First-principles data

optB88-vdW on rev-vdW-DF2 geometries predicts that an ordered monolayer of the carboxylic acid C9H18O2 (R-COOH → RCOO* + H*, R = octyl, H* on a surface anion) on adsorbate-free hexagonal-phase La$_2$O$_3$(0001) (remark: not checked against measurements; a small difference, which magnifies errors; at one density or more, includes a rearrangement of the surface) has a reaction energy per additional molecule as coverage goes from 2.99 to 3.74 nm⁻² (negative if favourable) of -3.4 eV and a reaction energy per additional molecule as coverage goes from 3.74 to 4.99 nm⁻² (negative if favourable) of -1.5 eV.